Computed values

According to PBEsol, a neutral missing nitrogen atom (V_{N}) (site 3 of 3) in ordered W0.875Mo0.125N (space group P2, no. 3) (pure-element reservoirs, 32-atom supercell) has a formation energy of 0.16 eV.

According to BLYP, a neutral Mg vacancy (site 2 of 5) in Mg15Mn (space group P-6m2) (48-atom cell, Mg-rich) (remark: doubtful: it includes the strain energy of another functional's geometry) has a formation energy of 0.30 eV.

At the PBEsol level, a neutral missing selenium atom (V_{Se}) in Ag2SbTe2Se (space group Cm, no. 8) (pure-element reservoirs, 36-atom supercell) shows a formation energy of 0.61 eV.

At the r2SCAN level, a neutral missing strontium atom (V_{Sr}) in SrZnSb2 (space group I4/mmm, no. 139) (pure-element reservoirs, 40-atom supercell) (remark: doubtful) shows a formation energy of 3.35 eV.

According to r2SCAN+D3(BJ), a neutral missing tellurium atom (V_{Te}) (site 5 of 7) in HfZr3SeTe7 (space group Pm, no. 6) (pure-element reservoirs, 24-atom supercell) has a formation energy of 3.35 eV.

According to PET-OMAD-S (machine-learned potential), a neutral missing nitrogen atom (V_{N}) in TiNbAlN (space group P-6m2, no. 187) (pure-element reservoirs, 32-atom supercell) has a formation energy of 3.84 eV.

At the BEEF-vdW level, a neutral missing selenium atom (V_{Se}) (site 1 of 5) in ordered CdS0.375Se0.625 (space group P3m1, no. 156) (pure-element reservoirs, 48-atom supercell) (remark: doubtful: it includes the strain energy of another functional's geometry) shows a formation energy of 2.03 eV.

At the HSE06 level, a neutral tantalum-on-tungsten antisite (Ta_{W}) (next to 8 W) in TaW8 (space group I4/mmm, no. 139) (Ta-rich case, periodic cell with 27 atoms) (remark: doubtful: it includes the strain energy of another functional's geometry) shows a formation energy of -0.51 eV.

According to PBEsol, a neutral missing carbon atom (V_{C}) (site 1 of 2) in Ge2Si3C3 (space group Amm2, no. 38) (pure-element reservoirs, 32-atom supercell) has a formation energy of -1.56 eV.

According to MACE-MPA-0 (machine-learned potential), a neutral missing tellurium atom (V_{Te}) (site 2 of 7) in SnGe7SeTe7 (space group P1, no. 1) (pure-element reservoirs, 32-atom supercell) (remark: doubtful: a label or description may not fit the structure that was computed) has a formation energy of 1.39 eV.

At the r2SCAN+rVV10 level, a neutral Ge vacancy (next to 3 Ge and 1 Sn) in SnSiGe2 (space group P3m1) (32-atom cell, from the pure elements) (remark: doubtful: it includes the strain energy of another functional's geometry) shows a formation energy of 2.56 eV.

According to PBEsol, a neutral missing niobium atom (V_{Nb}) (site 5 of 5) in Nb12PtSn3 (space group Pmmm, no. 47) (pure-element reservoirs, 32-atom supercell) has a formation energy of 2.33 eV.

At the PBEsol level, a neutral Hf-on-Zr antisite in Ca2HfZrSb4 (space group P2/m) (32-atom cell, from the pure elements) shows a formation energy of 0.31 eV.

According to PET-MAD-S 1.6 (machine-learned potential), a neutral missing palladium atom (V_{Pd}) (next to 2 Au, 8 Pd and 2 Sn) in Pd8AuSn2 (space group Immm, no. 71) (pure-element reservoirs, 33-atom supercell) has a formation energy of 1.03 eV.

According to PBEsol, a neutral missing tellurium atom (V_{Te}) (next to 3 Mg and 1 Zn) in MgCdZn2Te4 (space group R3m, no. 160) (pure-element reservoirs, 32-atom supercell) has a formation energy of 3.22 eV.

According to HSE06, a neutral phosphorus-on-indium antisite (P_{In}) in InAl3PAs3 (space group Pmm2, no. 25) (pure-element reservoirs, 32-atom supercell) has a formation energy of 2.58 eV.

According to LDA, a neutral missing indium atom (V_{In}) (site 4 of 5) in In5GaAs6 (space group P3m1, no. 156) (pure-element reservoirs, 36-atom supercell) (remark: doubtful: it includes the strain energy of another functional's geometry) has a formation energy of 3.51 eV.

According to HSE06, a neutral missing chromium atom (V_{Cr}) in Nb2WCrC2 (space group P4mm, no. 99) (pure-element reservoirs, 24-atom supercell) (remark: doubtful: it includes the strain energy of another functional's geometry) has a formation energy of 1.85 eV.

At the PBEsol level, a neutral missing oxygen atom (V_{O}) in A-site-ordered perovskite CaCu3Mn4O12 (pure-element reservoirs, 40-atom supercell) (remark: doubtful) shows a formation energy of 3.06 eV.

At the PBEsol level, a neutral missing oxygen atom (V_{O}) (5-fold site) in murdochite-type Mg6MnO8 (pure-element reservoirs, 30-atom supercell) shows a formation energy of 5.34 eV.

According to rVV10, a neutral missing tellurium atom (V_{Te}) (6-fold site) in GeBiTe3 (space group P-1, no. 2) (pure-element reservoirs, 30-atom supercell) has a formation energy of 0.65 eV.

According to SevenNet-l3i5 (machine-learned potential), a neutral missing silicon atom (V_{Si}) in HfTiSi (space group Pnma, no. 62) (pure-element reservoirs, 24-atom supercell) has a formation energy of 3.24 eV.

According to r2SCAN+SOC, a neutral missing lanthanum atom (V_{La}) in La2Rh4CuSn3 (space group P-4m2, no. 115) (pure-element reservoirs, 30-atom supercell) (remark: doubtful: it includes the strain energy of another functional's geometry) has a formation energy of 4.19 eV.

At the SevenNet-l3i5 (machine-learned potential) level, a neutral I vacancy in Ba2H3I (space group P-3m1) (24-atom cell, from the pure elements) shows a formation energy of 2.98 eV.

According to r2SCAN, a neutral missing phosphorus atom (V_{P}) in Ba5SbP2 (space group Fmmm, no. 69) (pure-element reservoirs, 32-atom supercell) has a formation energy of 3.62 eV.

According to r2SCAN, a neutral missing tungsten atom (V_{W}) in Ti4WAl2C3 (space group R3m, no. 160) (pure-element reservoirs, 40-atom supercell) has a formation energy of 2.71 eV.

At the MACE-MPA-0 (machine-learned potential) level, a neutral vanadium-on-iodine antisite (next to 1 Cd and 2 V) in a sheet of VCdI4 (pure-element reservoirs, 36-atom supercell) shows a formation energy of 4.45 eV.

At the vdW-DF-cx level, a neutral Cu vacancy (site 2 of 2) in Ti2RhPtCu2Al2 (space group P-4m2) (32-atom cell, from the pure elements) (remark: doubtful: it includes the strain energy of another functional's geometry) shows a formation energy of 0.70 eV.

At the r2SCAN level, a neutral copper-on-indium antisite (Cu_{In}) in La3Rh2CuIn3 (space group P31m, no. 157) (pure-element reservoirs, 27-atom supercell) shows a formation energy of 1.26 eV.

According to r2SCAN, a neutral P vacancy in NaGeP (space group P63mc) (24-atom cell, from the pure elements) has a formation energy of 2.01 eV.

According to PBEsol, a neutral yttrium-on-tellurium antisite (Y_{Te}) in YAsTe (space group P4/nmm, no. 129) (pure-element reservoirs, 48-atom supercell) (remark: doubtful: the cells may differ in a second way, such as a distortion that only some of them made, so their differences needn't come from the stated change) has a formation energy of 1.56 eV.

At the SevenNet-l3i5 (machine-learned potential) level, a neutral carbon interstitial defect (C_{i}) in HfZr3NbN5 (space group I4mm, no. 107) (pure-element reservoirs, 50-atom supercell) shows a formation energy of 5.82 eV.